DFT results

[PET-OMat-S (machine-learned potential)] MnHgPI (space group P3m1, #156): E_form = -0.07 eV/atom